Simulation summary

When Br trapped at a vacancy of Al in RuAl (Pm-3m) is calculated with RPBE on rescaled r2SCAN geometries (remark: not checked against measurements; the small cell strains the interstitial, raising its energy; the lone vacancy reconstructs, with one Ru atom moved from its own site to a site of Al), the log10 of the vacancy-to-host-atom ratio at which half of the bromine is trapped at 100 °C is -81.1, the log10 of the vacancy-to-host-atom ratio at which half of the bromine is trapped at 400 °C is -44.8 and the log10 of the vacancy-to-host-atom ratio at which half of the bromine is trapped at 800 °C is -27.9.
We ran DFT (r2SCAN) on Br trapped at a vacancy of Ti in TiAlN2 (I41/amd) (remark: not checked against measurements; the small cell strains the interstitial, raising its energy; the lone vacancy reconstructs, with one Al atom moved from its own site to a site of Ti) and found that its log10 of the vacancy-to-host-atom ratio at which half of the bromine is trapped at 100 °C is -29.4, its log10 of the vacancy-to-host-atom ratio at which half of the bromine is trapped at 400 °C is -16.2 and its log10 of the vacancy-to-host-atom ratio at which half of the bromine is trapped at 800 °C is -10.1.